Simulation summary

Within r²SCAN+rVV10//rev-vdW-DF2, the rhodium (100) surface with adsorbed CH (1.16 nm² cell) is found to have an E_form per adsorbate (mean, 0.9 nm⁻², reference states CH4(g), H2(g)) of 0.29 eV, an E_form per adsorbate (mean, 3.4 nm⁻², reference states CH4(g), H2(g)) of 0.28 eV, an E_form per adsorbate (mean, 5.2 nm⁻², reference states CH4(g), H2(g)) of 0.32 eV, an E_form per adsorbate (mean, 6.9 nm⁻², reference states CH4(g), H2(g)) of 0.36 eV, an E_form per adsorbate (mean, 7.7 nm⁻², reference states CH4(g), H2(g)) of 0.48 eV and an E_form per adsorbate (mean, 8.6 nm⁻², reference states CH4(g), H2(g)) of 0.58 eV.

wurtzite-phase AlN in which 12.5% of the cations are replaced by magnesium and 12.5% by zirconium, with the substituents filling neighboring basal cation layers one by one (stress-free, Al36Mg6Zr6N48 cell, uniform polarization reversal through the layered hexagonal structure) was studied in HSE06 on r²SCAN+rVV10 geometries, where its calculated band gap (at the transition state) equals 3.7 eV.

F at a vacancy trap on the B sublattice of hexagonal TiB2 (space group P6/mmm) (F next to 3 Ti and 4 B) was studied in r²SCAN, where its minimum F-Ti distance equals 1.95 Å, its minimum F-B distance equals 2.22 Å and its distance from F to the nearest ideal B lattice site (vacant) equals 1.00 Å.

Within PBEsol on HSE06 geometries, the calcium-silicon pair (CaAl–SiAl) in alpha-Al2O3 (space group R-3c) (charge +1, spin 1/2, about C1 symmetry, nucleus: Al with 6 O at 1.80 to 2.18 Å, 2.18 Å from the atom with the most spin) (remark: the isotropic part lacks core polarization) is found to have an isotropic hyperfine parameter a for ²⁷Al of -14.2 MHz and a ²⁷Al dipolar hyperfine coupling b (A∥ = a_iso + 2b) of 0.07 MHz.

A Ga atom (bonded to 4 O at 1.78 to 1.92 Å) in amorphous indium gallium zinc oxide with an atomic ratio of In:Ga:Zn = 2:1:3 (defect-free, quenched sample 7) was studied in HSE06 on r²SCAN geometries (remark: such values missed their lab check; a learned potential made the glass), where its ⁷¹Ga quadrupolar coupling constant C_Q equals 19.5 MHz.

P21/c-phase ZrO2 with 6.25% of the cation sites taken by Al and 3.12% of the anion sites taken by Cl (stress-free, one quasi-random Zr30Al2O62Cl2 cell) was studied in r²SCAN (remark: not checked against measurements), where its ε∞ (mean) equals 4.77.

Within r²SCAN+rVV10 on rev-vdW-DF2 geometries, an ordered monolayer of the thiol C11H22S (R-SH → RS* + H*, R = undec-10-enyl, H* on a surface anion) on unfunctionalized AlN(10-10) (4.32 molecules per nm², 2 per cell) (remark: this kind of calculation missed its lab check; such changes were mostly too negative) is found to have a vacuum level shift ΔE_vac on coating, excluding band bending of -0.06 eV.

C2H5 adsorbed on Ru(0001) precovered with 1.3 PhEt per nm² (1.59 nm² cell, PhEt: ethylbenzene) was studied in optB88-vdW//rev-vdW-DF2 (remark: the same calculation in rev-vdW-DF2 missed its lab check on clean surfaces), where its formation energy relative to CH4(g) and H2(g) equals 1.00 eV.

SiH3CH3 adsorbed on Ni-terminated δ-Ni2Si(100) (axes b < a < c) precovered with 2.9 CH2CHCH2 per nm² (1.05 nm² cell) was studied in optB88-vdW//rev-vdW-DF2 (remark: the same calculation in rev-vdW-DF2 missed its lab check on clean surfaces; the layer rearranges into a higher form than its reference, and a lower one may exist), where its ΔE_ads (negative for stable adsorption) equals -1.22 eV.

Mg on Al's site in Al4Sb3As (space group P-43m) (an ordered alloy) was studied in r²SCAN+rVV10, where its unpaired-spin count for q = 0 equals 1, its unpaired-spin count for q = -1 equals 0.0 and its Mg site-projected magnetic moment inside the PAW augmentation sphere, defect charge 0 equals 0.01 μ_B.

Within r²SCAN+rVV10, wurtzite Zn0.67Mg0.33O with Zr on 4.17% of the cation sites and compensating vacancies on 4.17% of the cation sites (stress-free, one quasi-random Zn28Mg16Zr2O48 cell, uniform polarization reversal through the layered hexagonal structure) is found to have a volume per cation site (TS) of 22.82 Å3, a c/a ratio at the transition state of 1.338 and a calculated band gap (at the transition state) of 2.2 eV.

Within HISS, a Si dangling bond (backed by three Si) with added S near the interface of SiO2 on Si0.75Ge0.25(001) strained to Si (0.8 Å into the Si0.75Ge0.25 from interface 2) (remark: one site in one model; a lower structure may be missing; the passivant also bonds to other atoms; the defect moves or rebonds away from this site; its depth differs with its charge; the same calculation in HSE06 missed its lab check) is found to have a (+1/-1) charge transition level above the VBM of Si0.75Ge0.25 of 0.99 eV.

the reaction 1/2 [Cu(Me-amd)]2(g) + 3/2 N2O(g) → Cu(s) + CH3NC(CH3)NCO(g) + H2(g) + 3/2 N2(g) + 1/2 H2O(g) (Me-amd: N,N'-dimethylacetamidinate) was studied in r²SCAN+rVV10//rev-vdW-DF2 (remark: this method missed its lab check, putting depositions too far uphill), where its reaction energy (electronic) equals -2.92 eV, its Gibbs free energy of reaction at 200 °C and 1 bar partial pressure of each gas equals -4.69 eV, its Gibbs free energy of reaction at 300 °C and 1 bar partial pressure of each gas equals -5.00 eV and its Gibbs free energy of reaction at 400 °C and 1 bar partial pressure of each gas equals -5.31 eV.

One H2 molecule in amorphous LaAlO3 (at one cell's lowest site, centred 2.44 Å from the nearest atom of the undisturbed glass, closest contact H to O 2.28 Å, at rest) was studied in r²SCAN+rVV10 (remark: a learned potential made the glass; a structure isn't fully relaxed), where its net charge of the molecule from Bader analysis equals -0.03 e, its length of the intramolecular bond (r_intra) equals 0.752 Å, its max. atomic displ. (host atoms) equals 0.11 Å and its strain energy E_strain of the host glass equals 0.03 eV.

Within HSE06 on r²SCAN geometries, an extra Ni atom in borosilicate glass with four B to 15 Si (charge 0, mean over cells' lowest sites) (remark: not checked against measurements; the glass is a bond-switching model) is found to have a dissolution energy with respect to a free Ni atom of -0.50 eV.

An isolated [110] nanowire with a diameter of 0.64 nm, made of cubic ScAl (space group Pm-3m) (8 atoms per repeat, as Al4Sc4) was studied in r²SCAN (remark: magnetic here, unlike the bulk, perhaps spuriously; another spin state competes), where its max. site magnetic moment equals 0.28 μ_B, its minimum atomic magnetic moment m_min (negative when opposite to the largest moment) equals -0.01 μ_B and its net magnetic moment per 8-atom cell (sum of atomic moments) equals 0.92 μ_B.

The reaction Sb(CH3)3(g) → Sb(CH3)2* + CH3* (dissociative adsorption; Sb(CH3)2 goes to the As atom and CH3 to the Al atom) at two bonded surface atoms (bare Al and bare As) on pristine (110) facet of AlAs (1.36 nm² cell) was studied in r²SCAN+rVV10 (remark: not checked against measurements), where its initial-state adsorption energy ΔE_ads (negative if energetically favourable) equals -1.27 eV and its ΔE_rxn (separated reactants → product) equals -1.65 eV.

Within PBEsol ΔSCF on r²SCAN+rVV10 geometries, an O atom (bonded to C, and to Si of the surface) of intact adsorbed Cr(CO)6 on bare NiSi(010), in the setting Pnma, whose b is the shortest axis (coverage 0.89 per nm²) (remark: not checked against measurements; the thin slab distorts; the surface is metastable, as it has a lower form; at best metastable, as a reacted form is lower) is found to have an O 1s binding energy shift relative to O bonded to C in gas-phase Cr(CO)6 (work function of the adsorbate-free surface added) of -3.71 eV.

Within PBEsol on HSE06 geometries, cadmium on the gallium site (CdGa) in wurtzite GaN (space group P63mc) (charge 0, spin 1/2, about Cs symmetry, nucleus: Ga with 4 N at 1.94 to 1.95 Å, 1.95 Å from the atom with the most spin) is found to have a ⁶⁹Ga nuclear quadrupole coupling eQV_zz/h of 7.79 MHz and a N↑ − N↓ in the atom's Voronoi cell of 0.000 electrons.

a single Ru atom adsorbed at the B step edge (triangular microfacet) of Pd(111) was studied in transition-state theory on r²SCAN+rVV10 with PBEsol's prefactor (remark: this method missed its lab check on barriers; the adatom is metastable, as it's lower once it enters or rearranges the surface; the slab's magnetism may be an artefact), where its rate constant k(25 °C) per path for terrace hops equals 4.4e+10 s⁻¹ and its rate constant k(100 °C) per path for terrace hops equals 9.9e+10 s⁻¹.

Within RPBE ΔSCF on r²SCAN+rVV10 geometries, a surface Co atom (bonded to 9 Co, and to N of the adsorbate; 0.2 Å above the adsorbate-free surface's top heavy atom) beside intact adsorbed NF3 on bare Co(0001) (coverage 1.19 per nm²) (remark: its lab check passed, but had no case like this; at best metastable, as a reacted form is lower; about the mean of a spin-split line) is found to have a XPS chemical shift of Co 2p3/2 from the substrate component of -0.10 eV.

Within r²SCAN+rVV10, the reaction N-H* + N-ZnEt* → (N)2Zn* + C2H6 (later ligand exchange; following N-H* + ZnEt2 → N-ZnEt* + C2H6; the grafted Zn is bonded to one N and one NH2 of the surface) on β-Si3N4(0001) with respective NH2 and NH surface densities of 6.0 and 6.0 nm⁻² (1.50 nm² cell) is found to have a ZPE correction to the forward activation energy of -0.14 eV.

Within LAK on r²SCAN geometries, an O atom (neighbours Ga at 1.95 Å (which has 4 O), In at 2.09 Å (4 O), In at 2.26 Å (5 O), In at 2.43 Å (6 O); 2.96 Å from the defect) at an O vacancy holding one H (charge +1; as H on metal; the missing O was bonded to 2 In and 2 Ga; nearest metals Ga at 1.9 Å, In at 2.3 Å, Ga at 2.5 Å, In at 2.8 Å and Ga at 3.6 Å) in amorphous indium gallium zinc oxide with an atomic ratio of In:Ga:Zn = 2:3:1 (remark: such values missed their lab check; a learned potential made the glass) is found to have a ¹⁷O NMR quadrupolar coupling parameter C_Q of 3.09 MHz and an EFG asymmetry parameter η of 0.66.

An O atom (bonded to 1 In and 2 Ga at 1.81 to 2.09 Å) in amorphous indium gallium zinc oxide with an atomic ratio of In:Ga:Zn = 3:2:1 (defect-free, quenched sample 4) was studied in HSE06 on r²SCAN geometries (remark: such values missed their lab check; a learned potential made the glass), where its ¹⁷O NMR quadrupolar coupling parameter C_Q equals 6.61 MHz.